Simulation summary

When gaseous SiH3(NMe2) (name: (dimethylamino)silane) is calculated with ωB97X-D3(BJ), the largest ∠H–Si–N is 115 deg.